According to DFT-PBEsol, the 8-formula-unit SrTiO3 perovskite supercell with 4 Ba substituted for Sr (one quasi-random cell, (001) film at -2% biaxial strain, space group P42mc, pseudocubic axes a ≤ b, single domain at 0 K and fixed strain) (remark: the same calculation in r2SCAN+rVV10 missed its lab check; for one orientation of the dopants; the cell is polar, so this may be a frozen ferroelectric's response; r2SCAN+rVV10 missed a lab check of how strain shifts anatase's soft mode; omits the quantum motion that keeps real SrTiO3 non-polar) has a P_ind normal to the film (E = 1 MV/cm, softer sense) of 2.66 μC/cm² and a volumetric energy storage density (ESD) at 1 MV/cm across the film thickness in the softer bias polarity of 1.35 J/cm³.
At the r2SCAN+rVV10 with PBEsol's Born charges and ε∞ level, perovskite SrTiO3 with 1 Sr replaced by La and 1 Ti by Al in a supercell of 4 formula units (0% biaxially strained (001) film, most favorable arrangement found, P1 structure, a ≤ b in the pseudocubic setting, single-domain fixed-strain response at 0 K) (remark: this method missed its lab check; for one orientation of the dopants; the cell is polar, so this may be a frozen ferroelectric's response; r2SCAN+rVV10 missed a lab check of how strain shifts anatase's soft mode; omits the quantum motion that keeps real SrTiO3 non-polar) shows a P_ind normal to the film (E = 1 MV/cm, softer sense) of 5.28 μC/cm² and a volumetric energy storage density (ESD) at 1 MV/cm across the film thickness in the softer bias polarity of 2.63 J/cm³.
According to r2SCAN+rVV10 with PBEsol's Born charges and ε∞, oxygen-deficient Mg-doped rutile TiO2 (1 Ti-site Mg and 1 O vacancy in 8 f.u.) (most stable configuration found, (001)-oriented film, +2% in-plane biaxial strain, Cm symmetry, axes of the ideal rutile cell, a ≤ b, monodomain, fixed strain, 0 K) (remark: this method missed its lab check; functionals disagree on whether it's polar; the cell is polar, so this may be a frozen ferroelectric's response; r2SCAN+rVV10 missed a lab check of how strain shifts anatase's soft mode; undoped rutile TiO2 comes out much too soft) has a P_ind normal to the film (E = 1 MV/cm, softer sense) of 10.92 μC/cm² and a volumetric energy storage density (ESD) at 1 MV/cm across the film thickness in the softer bias polarity of 5.42 J/cm³.
At the DFT (LDA) level, oxygen-deficient Al-doped rutile TiO2 (2 Ti-site Al and 1 O vacancy in 8 f.u.) (lowest-energy config. found, (101) film strained to match SnO2, s.g. P1, ideal rutile axes, monodomain, 0 K, const. strain) (remark: the same calculation in r2SCAN+rVV10 missed its lab check; the cell is polar, so this may be a frozen ferroelectric's response; r2SCAN+rVV10 missed a lab check of how strain shifts anatase's soft mode; undoped rutile TiO2 comes out much too soft) shows a P_ind normal to the film (E = 1 MV/cm, softer sense) of 7.98 μC/cm² and a volumetric energy storage density (ESD) at 1 MV/cm across the film thickness in the softer bias polarity of 4.15 J/cm³.
At the DFT (LDA) level, rutile TiO2 with 1 Mg for Ti and 1 O vacancy in 8 formula units (lowest arrangement found, (101) film clamped to the lattice of SnO2, space group P1, the ideal rutile cell's axes, single domain at 0 K and fixed strain) (remark: the same calculation in r2SCAN+rVV10 missed its lab check; for one orientation of the dopants; seems to include a switch that may be irreversible; the cell is polar, so this may be a frozen ferroelectric's response; r2SCAN+rVV10 missed a lab check of how strain shifts anatase's soft mode; undoped rutile TiO2 comes out much too soft) shows a P_ind normal to the film (E = 1 MV/cm, softer sense) of 13.99 μC/cm² and a volumetric energy storage density (ESD) at 1 MV/cm across the film thickness in the softer bias polarity of 6.06 J/cm³.
According to DFT-PBEsol, the perovskite phase of KNbO3 ((001) film coherently strained by -2% in plane, P4mm, pseudocubic frame with a ≤ b, monodomain at 0 K and fixed strain) (remark: the same calculation in r2SCAN+rVV10 missed its lab check; the cell is polar, so this may be a frozen ferroelectric's response; r2SCAN+rVV10 missed a lab check of how strain shifts anatase's soft mode) has a P_ind normal to the film (E = 1 MV/cm, softer sense) of 1.25 μC/cm² and a volumetric energy storage density (ESD) at 1 MV/cm across the film thickness in the softer bias polarity of 0.63 J/cm³.
At the DFT (LDA) level, the 4-formula-unit SrTiO3 perovskite supercell with 1 Zr substituted for Ti (film orientation: (001), biaxial strain: -3%, space group: P4, axes: pseudocubic with a ≤ b, single domain, temperature: 0 K, fixed strain) (remark: the same calculation in r2SCAN+rVV10 missed its lab check; for one orientation of the dopants; the cell is polar, so this may be a frozen ferroelectric's response; r2SCAN+rVV10 missed a lab check of how strain shifts anatase's soft mode; omits the quantum motion that keeps real SrTiO3 non-polar) shows a P_ind normal to the film (E = 1 MV/cm, softer sense) of 3.57 μC/cm² and a volumetric energy storage density (ESD) at 1 MV/cm across the film thickness in the softer bias polarity of 1.80 J/cm³.
At the DFT (LDA) level, the 4-formula-unit SrTiO3 perovskite supercell with 1 Ba substituted for Sr ((001) film clamped to the lattice of SrVO3, space group Cmm2, pseudocubic axes a ≤ b, single domain at 0 K and fixed strain) (remark: the same calculation in r2SCAN+rVV10 missed its lab check; for one orientation of the dopants; the cell is polar, so this may be a frozen ferroelectric's response; r2SCAN+rVV10 missed a lab check of how strain shifts anatase's soft mode; omits the quantum motion that keeps real SrTiO3 non-polar) shows a P_ind normal to the film (E = 1 MV/cm, softer sense) of 4.15 μC/cm² and a volumetric energy storage density (ESD) at 1 MV/cm across the film thickness in the softer bias polarity of 2.15 J/cm³.
At the r2SCAN+rVV10 with PBEsol's Born charges and ε∞ level, rutile-structured TiO2 with Al-for-Ti and F-for-O substitutions (1 and 1, respectively, per 8-f.u. supercell) (lowest-energy configuration found, (110) film coherently strained to IrO2, space group Cm, ideal rutile axes with a ≤ b, single domain at 0 K and constant strain) (remark: this method missed its lab check; the cell is polar, so this may be a frozen ferroelectric's response; r2SCAN+rVV10 missed a lab check of how strain shifts anatase's soft mode; undoped rutile TiO2 comes out much too soft) shows a P_ind normal to the film (E = 1 MV/cm, softer sense) of 8.28 μC/cm² and a volumetric energy storage density (ESD) at 1 MV/cm across the film thickness in the softer bias polarity of 4.08 J/cm³.
According to r2SCAN+rVV10 with PBEsol's Born charges and ε∞, oxygen-deficient Al-doped rutile TiO2 (2 Ti-site Al and 1 O vacancy in 16 f.u.) (lowest arrangement found, (100) film at -1% biaxial strain, space group Cm, the ideal rutile cell's axes, single domain at 0 K and fixed strain) (remark: this method missed its lab check; the rutile cell can't hold a distortion that may lower it; r2SCAN+rVV10 missed a lab check of how strain shifts anatase's soft mode; undoped rutile TiO2 comes out much too soft) has a P_ind normal to the film (E = 1 MV/cm, softer sense) of 7.31 μC/cm² and a volumetric energy storage density (ESD) at 1 MV/cm across the film thickness in the softer bias polarity of 3.55 J/cm³.
According to DFT-PBEsol, perovskite SrTiO3 ((001) film at -2% biaxial strain, space group I4cm, pseudocubic axes a ≤ b, single domain at 0 K and fixed strain) (remark: the same calculation in r2SCAN+rVV10 missed its lab check; the cell is polar, so this may be a frozen ferroelectric's response; r2SCAN+rVV10 missed a lab check of how strain shifts anatase's soft mode; omits the quantum motion that keeps real SrTiO3 non-polar) has a P_ind normal to the film (E = 1 MV/cm, softer sense) of 6.02 μC/cm² and a volumetric energy storage density (ESD) at 1 MV/cm across the film thickness in the softer bias polarity of 3.30 J/cm³.
At the r2SCAN+rVV10 with PBEsol's Born charges and ε∞ level, the 4-formula-unit SrTiO3 perovskite supercell with 1 Hf substituted for Ti (pseudomorphic (001) film on SrMoO3, P1 structure, pseudocubic setting a ≤ b, monodomain, 0 K, strain held fixed) (remark: this method missed its lab check; for one orientation of the dopants; seems to include a switch that may be irreversible; the cell is polar, so this may be a frozen ferroelectric's response; r2SCAN+rVV10 missed a lab check of how strain shifts anatase's soft mode; omits the quantum motion that keeps real SrTiO3 non-polar) shows a P_ind normal to the film (E = 1 MV/cm, softer sense) of 28.47 μC/cm² and a volumetric energy storage density (ESD) at 1 MV/cm across the film thickness in the softer bias polarity of 6.11 J/cm³.
According to r2SCAN+rVV10 with PBEsol's Born charges and ε∞, the perovskite phase of CaTiO3 ((111) film at +2% biaxial strain, space group Pc, pseudocubic axes a ≤ b ≤ c, single domain at 0 K and fixed strain) (remark: this method missed its lab check; seems to include a switch that may be irreversible; the cell is polar, so this may be a frozen ferroelectric's response; r2SCAN+rVV10 missed a lab check of how strain shifts anatase's soft mode; r2SCAN+rVV10 overestimates undoped CaTiO3's permittivity) has a P_ind normal to the film (E = 1 MV/cm, softer sense) of 24.89 μC/cm² and a volumetric energy storage density (ESD) at 1 MV/cm across the film thickness in the softer bias polarity of 11.09 J/cm³.
At the r2SCAN+rVV10 with PBEsol's Born charges and ε∞ level, the 4-formula-unit SrTiO3 perovskite supercell with 1 Zr substituted for Ti ((111) film clamped to the lattice of SrRuO3, space group P1, pseudocubic axes a ≤ b ≤ c, single domain at 0 K and fixed strain) (remark: this method missed its lab check; for one orientation of the dopants; seems to include a switch that may be irreversible; the cell is polar, so this may be a frozen ferroelectric's response; r2SCAN+rVV10 missed a lab check of how strain shifts anatase's soft mode; omits the quantum motion that keeps real SrTiO3 non-polar) shows a P_ind normal to the film (E = 1 MV/cm, softer sense) of 16.77 μC/cm² and a volumetric energy storage density (ESD) at 1 MV/cm across the film thickness in the softer bias polarity of 3.43 J/cm³.
According to r2SCAN+rVV10 with PBEsol's Born charges and ε∞, the 8-formula-unit SrTiO3 perovskite supercell with 4 Ba substituted for Sr (one quasi-random cell, (001) film clamped to the lattice of SrVO3, space group P42mc, pseudocubic axes a ≤ b, single domain at 0 K and fixed strain) (remark: this method missed its lab check; for one orientation of the dopants; the cell is polar, so this may be a frozen ferroelectric's response; r2SCAN+rVV10 missed a lab check of how strain shifts anatase's soft mode; omits the quantum motion that keeps real SrTiO3 non-polar) has a P_ind normal to the film (E = 1 MV/cm, softer sense) of 1.79 μC/cm² and a volumetric energy storage density (ESD) at 1 MV/cm across the film thickness in the softer bias polarity of 0.90 J/cm³.
According to r2SCAN+rVV10 with PBEsol's Born charges and ε∞, the 4-formula-unit SrTiO3 perovskite supercell with 1 Hf substituted for Ti (pseudomorphic (110) film on SrRuO3, P1 structure, pseudocubic setting a ≤ b, monodomain, 0 K, strain held fixed) (remark: this method missed its lab check; for one orientation of the dopants; seems to include a switch that may be irreversible; the cell is polar, so this may be a frozen ferroelectric's response; r2SCAN+rVV10 missed a lab check of how strain shifts anatase's soft mode; omits the quantum motion that keeps real SrTiO3 non-polar) has a P_ind normal to the film (E = 1 MV/cm, softer sense) of 18.96 μC/cm² and a volumetric energy storage density (ESD) at 1 MV/cm across the film thickness in the softer bias polarity of 3.47 J/cm³.
According to DFT-PBEsol, the perovskite phase of GdScO3 ((001) film at +3% biaxial strain, space group Cc, pseudocubic axes a ≤ b, single domain at 0 K and fixed strain) (remark: not checked against measurements; r2SCAN+rVV10 missed a lab check of how strain shifts anatase's soft mode) has a P_ind normal to the film (E = 1 MV/cm, softer sense) of 1.57 μC/cm² and a volumetric energy storage density (ESD) at 1 MV/cm across the film thickness in the softer bias polarity of 0.79 J/cm³.
According to DFT (LDA), perovskite SrTiO3 with 1 Sr replaced by La and 1 Ti by Al in a supercell of 4 formula units (lowest arrangement found, (110) film clamped to the lattice of SrRuO3, space group P1, pseudocubic axes a ≤ b, single domain at 0 K and fixed strain) (remark: the same calculation in r2SCAN+rVV10 missed its lab check; functionals disagree on how polar it is; for one orientation of the dopants; the cell is polar, so this may be a frozen ferroelectric's response; r2SCAN+rVV10 missed a lab check of how strain shifts anatase's soft mode; omits the quantum motion that keeps real SrTiO3 non-polar) has a P_ind normal to the film (E = 1 MV/cm, softer sense) of 11.32 μC/cm² and a volumetric energy storage density (ESD) at 1 MV/cm across the film thickness in the softer bias polarity of 4.68 J/cm³.
According to DFT (LDA), a cell of 16 MgO formula units in the NaCl structure with 4 Be substituting for Mg (one quasi-random cell, (001) film clamped to the lattice of TiN, space group P1, pseudocubic axes a ≤ b, single domain at 0 K and fixed strain) (remark: not checked against measurements; r2SCAN+rVV10 missed a lab check of how strain shifts anatase's soft mode; r2SCAN+rVV10 misses the rise in permittivity seen in real (Be,Mg)O films) has a P_ind normal to the film (E = 1 MV/cm, softer sense) of 0.73 μC/cm² and a volumetric energy storage density (ESD) at 1 MV/cm across the film thickness in the softer bias polarity of 0.37 J/cm³.
According to r2SCAN+rVV10 with PBEsol's Born charges and ε∞, the perovskite phase of SrTiO3 ((110) film clamped to the lattice of SrRuO3, space group Cc, pseudocubic axes a ≤ b, single domain at 0 K and fixed strain) (remark: this method missed its lab check; functionals disagree on how polar it is; seems to include a switch that may be irreversible; the cell is polar, so this may be a frozen ferroelectric's response; its symmetry isn't settled; r2SCAN+rVV10 missed a lab check of how strain shifts anatase's soft mode; omits the quantum motion that keeps real SrTiO3 non-polar) has a P_ind normal to the film (E = 1 MV/cm, softer sense) of 35.76 μC/cm² and a volumetric energy storage density (ESD) at 1 MV/cm across the film thickness in the softer bias polarity of 5.66 J/cm³.
At the r2SCAN+rVV10 with PBEsol's Born charges and ε∞ level, TiO2:Al,H (rutile, 1 Al_Ti + 1 H_i in 8 f.u.) (+2% biaxially strained (110) film, most favorable arrangement found, P1 structure, a ≤ b in the ideal rutile setting, single-domain fixed-strain response at 0 K) (remark: this method missed its lab check; the cell is polar, so this may be a frozen ferroelectric's response; r2SCAN+rVV10 missed a lab check of how strain shifts anatase's soft mode; undoped rutile TiO2 comes out much too soft) shows a P_ind normal to the film (E = 1 MV/cm, softer sense) of 8.34 μC/cm² and a volumetric energy storage density (ESD) at 1 MV/cm across the film thickness in the softer bias polarity of 3.94 J/cm³.
At the DFT-PBEsol level, rutile TiO2 with 2 Al for Ti and 1 O vacancy in 8 formula units (lowest arrangement found, (101) film at 0% biaxial strain, space group Cm, the ideal rutile cell's axes, single domain at 0 K and fixed strain) (remark: the same calculation in r2SCAN+rVV10 missed its lab check; r2SCAN+rVV10 missed a lab check of how strain shifts anatase's soft mode; undoped rutile TiO2 comes out much too soft) shows a P_ind normal to the film (E = 1 MV/cm, softer sense) of 5.96 μC/cm² and a volumetric energy storage density (ESD) at 1 MV/cm across the film thickness in the softer bias polarity of 2.97 J/cm³.
According to DFT-PBEsol, rutile TiO2 with 2 Sc for Ti and 1 O vacancy in 8 formula units (lowest arrangement found, (110) film at 0% biaxial strain, space group Imm2, the ideal rutile cell's axes a ≤ b, single domain at 0 K and fixed strain) (remark: the same calculation in r2SCAN+rVV10 missed its lab check; for one orientation of the dopants; r2SCAN+rVV10 missed a lab check of how strain shifts anatase's soft mode; undoped rutile TiO2 comes out much too soft) has a P_ind normal to the film (E = 1 MV/cm, softer sense) of 1.64 μC/cm² and a volumetric energy storage density (ESD) at 1 MV/cm across the film thickness in the softer bias polarity of 0.82 J/cm³.
According to DFT (LDA), oxygen-deficient Sc-doped rutile TiO2 (2 Ti-site Sc and 1 O vacancy in 8 f.u.) (lowest-energy config. found, (101) film strained to match SnO2, s.g. P1, ideal rutile axes, monodomain, 0 K, const. strain) (remark: the same calculation in r2SCAN+rVV10 missed its lab check; r2SCAN+rVV10 missed a lab check of how strain shifts anatase's soft mode; undoped rutile TiO2 comes out much too soft) has a P_ind normal to the film (E = 1 MV/cm, softer sense) of 3.27 μC/cm² and a volumetric energy storage density (ESD) at 1 MV/cm across the film thickness in the softer bias polarity of 1.62 J/cm³.
At the r2SCAN+rVV10 with PBEsol's Born charges and ε∞ level, oxygen-deficient Mg-doped rutile TiO2 (1 Ti-site Mg and 1 O vacancy in 8 f.u.) (lowest-energy configuration found, (110) film epitaxially strained to MoO2, space group P1, ideal rutile axes with a ≤ b, single domain at 0 K and constant strain) (remark: this method missed its lab check; for one orientation of the dopants; the cell is polar, so this may be a frozen ferroelectric's response; r2SCAN+rVV10 missed a lab check of how strain shifts anatase's soft mode; undoped rutile TiO2 comes out much too soft) shows a P_ind normal to the film (E = 1 MV/cm, softer sense) of 3.38 μC/cm² and a volumetric energy storage density (ESD) at 1 MV/cm across the film thickness in the softer bias polarity of 1.70 J/cm³.
According to r2SCAN+rVV10 with PBEsol's Born charges and ε∞, the 4-formula-unit SrTiO3 perovskite supercell with 3 Ba substituted for Sr (lowest arrangement found, (110) film at 0% biaxial strain, space group Pm, pseudocubic axes a ≤ b, single domain at 0 K and fixed strain) (remark: this method missed its lab check; for one orientation of the dopants; the cell is polar, so this may be a frozen ferroelectric's response; r2SCAN+rVV10 missed a lab check of how strain shifts anatase's soft mode; omits the quantum motion that keeps real SrTiO3 non-polar) has a P_ind normal to the film (E = 1 MV/cm, softer sense) of 5.49 μC/cm² and a volumetric energy storage density (ESD) at 1 MV/cm across the film thickness in the softer bias polarity of 2.96 J/cm³.
According to DFT (LDA), Al/Ta co-substituted rutile TiO2 (1 Al and 1 Ta per 8 f.u., each replacing one Ti) (+2% biaxially strained (110) film, most favorable arrangement found, P1 structure, a ≤ b in the ideal rutile setting, single-domain fixed-strain response at 0 K) (remark: the same calculation in r2SCAN+rVV10 missed its lab check; for one orientation of the dopants; seems to include a switch that may be irreversible; the cell is polar, so this may be a frozen ferroelectric's response; r2SCAN+rVV10 missed a lab check of how strain shifts anatase's soft mode; undoped rutile TiO2 comes out much too soft) has a P_ind normal to the film (E = 1 MV/cm, softer sense) of 16.77 μC/cm² and a volumetric energy storage density (ESD) at 1 MV/cm across the film thickness in the softer bias polarity of 4.58 J/cm³.
At the r2SCAN+rVV10 with PBEsol's Born charges and ε∞ level, the perovskite phase of BaTiO3 ((110) film at -2% biaxial strain, space group Amm2, pseudocubic axes a ≤ b, single domain at 0 K and fixed strain) (remark: this method missed its lab check; the cell is polar, so this may be a frozen ferroelectric's response; r2SCAN+rVV10 missed a lab check of how strain shifts anatase's soft mode) shows a P_ind normal to the film (E = 1 MV/cm, softer sense) of 3.18 μC/cm² and a volumetric energy storage density (ESD) at 1 MV/cm across the film thickness in the softer bias polarity of 1.62 J/cm³.
According to r2SCAN+rVV10 with PBEsol's Born charges and ε∞, rutile TiO2 with 2 Al for Ti and 1 O vacancy in 16 formula units (lowest arrangement found, (110) film strained 50% of the way to the lattice of MoO2, space group Cm, the ideal rutile cell's axes a ≤ b, single domain at 0 K and fixed strain) (remark: this method missed its lab check; the rutile cell can't hold a distortion that may lower it; for one orientation of the dopants; the cell is polar, so this may be a frozen ferroelectric's response; r2SCAN+rVV10 missed a lab check of how strain shifts anatase's soft mode; undoped rutile TiO2 comes out much too soft) has a P_ind normal to the film (E = 1 MV/cm, softer sense) of 5.15 μC/cm² and a volumetric energy storage density (ESD) at 1 MV/cm across the film thickness in the softer bias polarity of 2.53 J/cm³.
According to DFT (LDA), rutile-phase TiO2 with 1 substitutional Zr on the Ti sublattice per 8-formula-unit supercell (monodomain P1 phase at 0 K, epitaxially strained in the (101) plane to match RuO2, ideal rutile parent axes, fixed-strain conditions) (remark: the same calculation in r2SCAN+rVV10 missed its lab check; functionals disagree on whether it's polar; for one orientation of the dopants; the cell is polar, so this may be a frozen ferroelectric's response; r2SCAN+rVV10 missed a lab check of how strain shifts anatase's soft mode; undoped rutile TiO2 comes out much too soft) has a P_ind normal to the film (E = 1 MV/cm, softer sense) of 22.86 μC/cm² and a volumetric energy storage density (ESD) at 1 MV/cm across the film thickness in the softer bias polarity of 7.17 J/cm³.
At the r2SCAN+rVV10 with PBEsol's Born charges and ε∞ level, oxygen-deficient Al-doped rutile TiO2 (2 Ti-site Al and 1 O vacancy in 16 f.u.) (lowest-energy config. found, (100) film strained to match RuO2, s.g. P1, ideal rutile axes, monodomain, 0 K, const. strain) (remark: this method missed its lab check; the rutile cell can't hold a distortion that may lower it; the cell is polar, so this may be a frozen ferroelectric's response; r2SCAN+rVV10 missed a lab check of how strain shifts anatase's soft mode; undoped rutile TiO2 comes out much too soft) shows a P_ind normal to the film (E = 1 MV/cm, softer sense) of 6.01 μC/cm² and a volumetric energy storage density (ESD) at 1 MV/cm across the film thickness in the softer bias polarity of 2.99 J/cm³.
At the r2SCAN+rVV10 with PBEsol's Born charges and ε∞ level, rutile-structured TiO2 with Al-for-Ti and F-for-O substitutions (1 and 1, respectively, per 8-f.u. supercell) (most stable configuration found, (110)-oriented film, 0% in-plane biaxial strain, Cm symmetry, axes of the ideal rutile cell, a ≤ b, monodomain, fixed strain, 0 K) (remark: this method missed its lab check; the field probably drives it into or near another form; the cell is polar, so this may be a frozen ferroelectric's response; r2SCAN+rVV10 missed a lab check of how strain shifts anatase's soft mode; undoped rutile TiO2 comes out much too soft) shows a P_ind normal to the film (E = 1 MV/cm, softer sense) of 16.52 μC/cm² and a volumetric energy storage density (ESD) at 1 MV/cm across the film thickness in the softer bias polarity of 9.46 J/cm³.